Calculated properties

| crystal | space group | case | method | remark | result |
|---|---|---|---|---|---|
| interstitial Si near the interface of Si4O5N2 on Si(001) | - | 4.4 Å into the amorphous Si4O5N2 from interface 1, bonded to 1 N + 1 O at charge +2, bonded to 1 H + 1 N + 1 O + 1 Si at charge 0 | r²SCAN | one site in one model; one charge is only metastable; the same calculation in HSE06 missed its lab check | thermodynamic charge-state transition energy (+2/+1) from the top of the silicon valence band -0.66 eV |
| decomposition of adsorbed RhCl(PF3)2 to adsorbed RhCl(PF3) and adsorbed PF3 on Rh(211) with 5.6 preadsorbed Cl atoms per nm² | - | cell cross-section 1.78 nm^2 | harmonic transition-state theory on r2SCAN+rVV10//rev-vdW-DF2 | the same calculation in rev-vdW-DF2 missed its lab check on clean surfaces' barriers; a bond is so stretched that an adsorbate may be little more than its pieces; an adsorbed state may be short-lived; it may split as it lands; the slab's lower magnetic state isn't used; may be too fast, as any rise to the separated fragments isn't counted | log10 k_fwd (s⁻¹) at 200 °C 11.6; log10 k_fwd (s⁻¹) at 300 °C 11.7; log10 k_fwd (s⁻¹) at 400 °C 11.7 |
| clean 2×1-reconstructed Si(001) surface | - | band of the wag of SiH2 bonded to C and Ge (mixed with the rock of CH3 bonded to Si; Si-C stretch of CH3 bonded to Si; one mode per cell) at the reacting site after the step SiH3CH3(g) → SiH2CH3* + H* (at neighbouring atoms of two dimers in one row (bare Ge and bare Ge)), A_cell = 2.4 nm² | GGA-PBEsol | not checked against measurements; the product may have lower forms | IR intensity per cell from the dynamic dipole normal to the surface 7.1 km/mol |
| Si3H8* → SiH3SiHSiH3* + H* step on Si-terminated t-MoSi2(112) at a C6H6 precoverage of 1.8 nm⁻² | - | lateral cell area: 1.65 nm² | rev-vdW-DF2 | this method missed its lab check on clean surfaces' barriers; the clean surface's cell may differ in width; it binds differently on the clean surface | transition-state destabilization relative to the clean surface, both energies referenced to the gas (positive = less stable) 0.11 eV |
| trigonal diniobium nitride | P-31m | Be_i diffusion | r²SCAN | - | QB(Be, TS) from Bader charge analysis 0.51 e; transition-state beryllium magnetic moment 0 μB; relaxation volume at the saddle point 8.5 Å3; d_min(Be-Nb) at the TS 2.05 Å |
| C-type yttrium oxide | - | Ge_Y-Ca_Y pair, charge +1, spin 1/2, on the Y site with 6 O at a mean 2.28 Å and the Y site with 6 O at a mean 2.28 Å, about C1 symmetry, nucleus: Ca with 6 O at 2.32 to 2.60 Å, part of the defect, 2.38 Å from the atom with the most spin | r2SCAN on HSE06 geometries | - | quadrupole coupling constant e²qQ/h of ⁴³Ca -4.35 MHz; spin-up minus spin-down electron count in the atom's Voronoi cell -0.004 electrons |
| amorphous In-Ga-Zn oxide (In:Ga:Zn = 1:1:4) | - | O atom (bonded to 1 In and 3 Zn; 2.95 Å from the defect) at an O vacancy holding one H (charge -1; as H on metal; the missing O was bonded to 1 Ga and 2 Zn; nearest metals Ga at 1.6 Å, Zn at 1.7 Å, Zn at 2.3 Å, Zn at 3.1 Å and Zn at 3.2 Å) | HSE06 on r2SCAN geometries | such values missed their lab check; a learned potential made the glass; metals trap two of the electrons, and in HSE06 such forms are almost never as stable as charge +1; the sign means little, as η is near 1 | ¹⁷O quadrupolar coupling constant C_Q -2.30 MHz |
| cubic aluminum | Fm-3m | I_i diffusion, in its equilibrium configuration I kicks out a host Al atom and occupies its site | r2SCAN + harmonic transition-state theory | not checked against measurements; the small cell strains the interstitial, raising its energy; the small cell strains the saddle, raising its energy; one saddle of the network is mostly a move of host atoms, with an assumed prefactor; a lower path may have been missed; most of the impurity would be trapped at vacancies, so a measured diffusivity would be lower; reaching this path from the most stable site may cost more | log₁₀[D(100 °C)/(m² s⁻¹)] -20.5; log₁₀[D(400 °C)/(m² s⁻¹)] -14.9; log₁₀[D(800 °C)/(m² s⁻¹)] -12.4; apparent activation energy of the diffusion coefficient at 400 °C 0.92 eV; log10 D0 (D0 in m²/s, T = 400 °C) -8.1 |
| reaction Cu(hfac)(vtms)* → Cu(CF3C(O)CC(CF3)O)(vtms)* + H* on Al-terminated θ-CuAl2(001) precovered with 21.9 Cu per nm² | - | 1.83 nm² cell, hfac: hexafluoroacetylacetonate, vtms: vinyltrimethylsilane, SiC5H12 | harmonic transition-state theory on rev-vdW-DF2 | this method missed its lab check on clean surfaces' barriers; the surface itself rearranges; the layer rearranges into a lower form than its reference; it may split as it lands; counts from the reactant's rearranged layer; the top may be too high, as its layer is in a higher form than the reactant's; the layer is metastable; may be too fast, as any rise to the separated fragments isn't counted | log10 k_fwd (s⁻¹) at 200 °C -4.0; log10 k_fwd (s⁻¹) at 300 °C -1.0; log10 k_fwd (s⁻¹) at 400 °C 1.0 |
| TaF5 on Al3Ta(110) with Al termination and an H precoverage of 17.2 per nm² | - | lateral cell area: 1.4 nm² | optB88-vdW//rev-vdW-DF2 | the same calculation in rev-vdW-DF2 missed its lab check on clean surfaces; the surface itself rearranges; the search may have missed a lower arrangement of the layer; may include a further rebuilding of the surface | surface binding energy of the adsorbate, Eb (negative if bound) -1.44 eV |
| cubic Ga3AlP4 | P-43m | C_i, ordered compound, μi set to the pure elements | HSE | a lower state may be missing; not checked against measurements | E_form (EF at midgap) 4.76 eV; preferred defect charge q with the electron chemical potential at mid-gap 0.00 e; E_f(q = +2, EF = E_VBM) 3.80 eV; E_f(q = +1, EF = E_VBM) 3.95 eV; E_f(q = 0, EF = E_VBM) 4.76 eV; E_f(q = -1, EF = E_VBM) 6.18 eV |
| w-aluminum nitride | - | H_i-Li_Al pair, charge +1, spin 1, about Cs symmetry, nucleus: H with 1 N at 1.02 Å and 1 Li at 1.91 Å, part of the defect, 2.75 Å from the atom with the most spin | PBEsol on HSE06 geometries | the ground state is unsure | A_iso(¹H) 0.56 MHz; ¹H anisotropic hyperfine constant b (A∥ = a + 2b) 1.09 MHz; spin-up minus spin-down electron count in the atom's Voronoi cell 0.009 electrons |
| zinc-blende GaAs | F-43m | Be on Ga's site, in its lowest form at each charge | HSE | - | isotropic elastic dipole in charge state -1 with the Fermi level at the VBM (positive for lattice expansion) -6.0 eV |
| OH-terminated amorphous SiO2 (4.1 OH nm⁻²) | - | band of the Hf-O stretch of OH bonded to Hf (one mode per cell) at the reacting site after the step (O)2HfCl2* + H2O → (O)2HfCl(OH)* + HCl (earlier: HfCl4 binds at O-H and loses Cl as HCl, then the grafted group loses Cl as HCl to another O-H), A_cell = 1.5 nm² | GGA-PBEsol | not checked against measurements; one small patch, and a learned potential made the glass; the product may have lower forms; less sure, as it couples to atoms that were held | IR intensity per cell from the dynamic dipole normal to the surface 100 km/mol |
| reactant complex of the gas-phase protolysis MoHCp2(OH) + H2O → MoCp2(OH)2 + H2 | - | calculated as a singlet | ωB97X-D3(BJ) | - | internuclear distance R(H–H) of the bond created by the reaction 3.96 Å; Mayer bond index for the H-H bond formed by the reaction 0.00 |
| clean (0001) face of Al2O3 in the alpha phase | - | surface O atom (bonded to 2 Al, and to Si of the adsorbate; 0.3 Å above the adsorbate-free surface's top heavy atom) beside intact adsorbed SiH2(NMe2)2, adsorbed at an areal density of 0.73/nm² | PBEsol ΔSCF on r2SCAN+rVV10 geometries | its lab check passed, but had no case like this; partly dissociated, with a bond stretched by over 18%; a bond of the surface opens | O 1s binding energy (referenced to the vacuum level of the adsorbate-free surface, calibrated to one measured line) 536.83 eV; O 1s core-level shift with respect to the substrate line 1.36 eV |
| C on Si's site near the interface of nitrided SiO2 on the polar faces of 4H-SiC | - | 0.7 Å into the 4H-SiC from interface 1, the Si face, (0001), of 4H-SiC against nitrided SiO2, at a site bonded to 3 C + 1 N, Fermi level at the VBM of 4H-SiC, against graphite and Si | HSE | one site in one model; not checked against measurements | defect formation energy in charge state +2 4.85 eV; defect formation energy in charge state +1 4.39 eV; defect formation energy in charge state 0 4.75 eV; defect formation energy in charge state -1 7.87 eV; defect formation energy in charge state -2 10.99 eV |
| cubic InAl3As4 | P-43m | H_i, ordered compound, μi set to the pure elements | rev-vdW-DF2 with HSE06 band edges | a lower state may be missing; not checked against measurements | E_form (EF at midgap) 1.14 eV; preferred defect charge q with the electron chemical potential at mid-gap -1 e |
| monoclinic zirconia | P2_1/c | Cl_O-Ca_Zr pair, charge 0, spin 1/2, on the O site with 3 Zr at a mean 2.09 Å, about C1 symmetry, nucleus: Cl with 3 O at 2.43 to 2.68 Å, 3 Zr at 2.48 to 2.87 Å and 1 Ca at 2.59 Å, part of the defect, 2.43 Å from the atom with the most spin | PBEsol on HSE06 geometries | this charge is never the stable one; the isotropic part lacks core polarization; in a test radical the isotropic part was over 25% off the all-electron value | Fermi contact term for ³⁵Cl 45.2 MHz; b(³⁵Cl) (with A∥ = a + 2b) 34.1 MHz |
| cubic silver | Fm-3m | substitutional La solute on the Ag site at a coherent (111) twin boundary, relative to the bulk site | PBEsol on rescaled r2SCAN geometries (VASP) | not checked against measurements | segregation energy in a hexagonally stacked layer 0.0 Å from the fault centre -0.020 eV; segregation energy in a cubic-stacked layer 2.4 Å from the fault centre -0.030 eV |
| reaction Ir(hfac)(CO)2(g) + 25/2 H2(g) → Ir(s) + 2 CO2(g) + 5 CH4(g) + 6 HF(g) | - | hfac: hexafluoroacetylacetonate | rev-vdW-DF2 | this method missed its lab check, putting depositions too far uphill | reaction energy without zero-point or thermal corrections -10.20 eV; reaction free energy at 200 °C with each gas at 1 bar -9.10 eV; reaction free energy at 300 °C with each gas at 1 bar -9.23 eV; reaction free energy at 400 °C with each gas at 1 bar -9.33 eV |
| gas-phase ligand exchange Cu(dmap)2 + SiH(CH3)3 → CuH(dmap) + Si(CH3)3(OCH(CH2N(CH3)2)(CH3)) | - | dmap: 1-dimethylamino-2-propoxide | transition-state theory with Eckart tunneling on PW6B95-D3(BJ)//ωB97X-D3(BJ) | not checked against measurements | log10 rate constant (cm3 molecule-1 s-1, 100 °C, high-P limit) -21.9; log10 rate constant (cm3 molecule-1 s-1, 200 °C, high-P limit) -20.7; log10 rate constant (cm3 molecule-1 s-1, 300 °C, high-P limit) -19.9; log10 rate constant (cm3 molecule-1 s-1, 400 °C, high-P limit) -19.3 |
| diamond-cubic germanium | - | Sr_Ge, q = -2, Sr displaced from the lattice site on relaxation, similar to a vacancy–interstitial complex | r²SCAN | - | d(Sr–Ge) for the 3 closest Ge neighboring Sr or its starting site 2.94 Å; d(Sr–Ge) for the 4th closest Ge atom among the neighbours of Sr and of its initial site 2.99 Å |
| ZnS in the NaCl (B1) structure containing 41.7% magnesium on the metal sites | - | relaxed lattice parameters and positions (zero stress), one Zn28Mg20S48 SQS, no configurational averaging | HSE06 on r2SCAN+rVV10 geometries | this method missed its lab check | theoretical band gap Eg (counting any defect levels) 1.7 eV |
| (0001) face of wurtzite-structure ZnO after hydroxylation, carrying 5.6 OH bridges per nm² | - | C atom (in C6H18HfN3; bonded to 3 H and N; one of 6 alike) of the adsorbed product of the step O-H* + Hf(NMe2)4 → O-Hf(NMe2)3* + HNMe2, adsorbed at an areal density of 0.92/nm² | r2SCAN ΔSCF on r2SCAN+rVV10 geometries | not checked against measurements; the slab has an unscreened polarization field; the product may have lower forms | C 1s core-level shift (CLS) vs. C bonded to 3 H and N in gas-phase TDMAH, averaged over 8 such atoms -1.94 eV; ground-state (initial-state) contribution to the C 1s binding-energy shift relative to C bonded to 3 H and N in gaseous Hf(NMe2)4, averaged over 8 such atoms -1.14 eV; screening contribution to the C 1s CLS relative to gas-phase TDMAHf (C bonded to 3 H and N, averaged over 8 such atoms) -0.80 eV |
| amorphous In-Zn-O with In:Zn = 1:3 | - | O atom (bonded to 1 In and 3 Zn; 2.93 Å from the defect) at an O vacancy (charge +2; the missing O was bonded to 1 In and 3 Zn; nearest metals Zn at 2.4 Å, In at 2.4 Å, Zn at 2.5 Å, Zn at 2.7 Å and Zn at 2.9 Å) | r²SCAN | such values missed their lab check; a learned potential made the glass | ¹⁷O quadrupolar coupling constant C_Q -3.09 MHz; EFG asymmetry parameter η 0.35 |
| amorphous In-Ga-O with In:Ga = 2:1 | - | Ga atom (with a share of the trapped electrons; neighbours O at 1.86, 1.87 and 1.99 Å; nearest metal In at 2.64 Å; 4.09 Å from the defect) at interstitial H (charge -1; as a hydroxyl; nearest metals In at 2.5 Å, Ga at 2.6 Å, In at 2.6 Å, In at 2.7 Å and In at 3.3 Å) | HSE06 ΔSCF on r2SCAN geometries | not checked against measurements; a learned potential made the glass; metals trap two of the electrons, and in HSE06 such forms are almost never as stable as charge +1; without the cell's charged background, about 0.2 eV higher per unit of positive charge | Ga 2p chemical shift in binding energy, referenced to the average of all Ga sites in the defect-free film -0.91 eV |
| gaseous Ti(NEt2)4 | - | name: tetrakis(diethylamido)titanium | binary-encounter-Bethe (BEB) theory on G0W0 levels//ωB97X-D3(BJ) | not checked against measurements | electron-impact TICS at 8 eV 0.234 Å²; electron-impact TICS at 10 eV 1.72 Å²; electron-impact TICS at 12 eV 3.81 Å²; electron-impact TICS at 15 eV 10.5 Å²; electron-impact TICS at 20 eV 24.7 Å²; electron-impact TICS at 30 eV 45.0 Å² |
| Si3N4(0001) (β phase, NH2: 6.0 nm⁻², NH: 6.0 nm⁻²) | - | surface N atom (bonded to H and Si, and to Sb of the adsorbate; accepting an H bond from N, donating an H bond to N; level with the adsorbate-free surface's top heavy atom) beside the adsorbed product of the step N-H* + SbCl3 → N-SbCl2* + HCl, adsorbed at an areal density of 0.67/nm² | r2SCAN ΔSCF on r2SCAN+rVV10 geometries | its lab check passed, but had no case like this; the product may have lower forms | initial-state contribution to the N 1s core-level shift relative to the substrate peak 1.14 eV |
| vitreous In2O3 | - | reaction In-O + H2 → In-H + H-O of one molecule with one In-O bond, for one 2.13 Å bond chosen for a low-energy transition state, attacked In bonded to 5 O, leaving O bonded to 4 In at 102°, 112° and 141° to that bond | rev-vdW-DF2 on r2SCAN+rVV10 geometries | not checked against measurements; a learned potential made the glass; other bonds change too; the search is unsure in glasses with a metal; includes a lasting rearrangement of the glass | encounter complex energy relative to the infinitely separated molecule and glass 0.99 eV |
| half-monolayer (2×1) phase of O in triply coordinated sites on W(110) | - | C atom (in CO; bonded to O, and to 3 W of the surface) of reacted Mo(CO)6 (split into C5MoO5 (on O) and CO (on W)), adsorbed at an areal density of 0.88/nm² | r2SCAN+rVV10 | other products may be lower | d_C-O 1.17 Å; shortest adsorbate–surface C–W distance 2.00 Å; distance from C to the farthest surface W atom bonded to it 2.65 Å; z coordinate relative to the highest non-hydrogen atom of the slab without adsorbate 0.6 Å |
| gas-phase ligand-exchange reaction CoCl2 + SiH(CH3)3 → CoHCl + SiCl(CH3)3 | - | - | transition-state theory with Eckart tunneling on ωB97M-V//ωB97X-D3(BJ) | not checked against measurements | log10 of the fraction of collisions leading to reaction at 100 °C (high-pressure limit) -11.0; log10 of the fraction of collisions leading to reaction at 200 °C (high-pressure limit) -9.6; log10 of the fraction of collisions leading to reaction at 300 °C (high-pressure limit) -8.7; log10 of the fraction of collisions leading to reaction at 400 °C (high-pressure limit) -8.0 |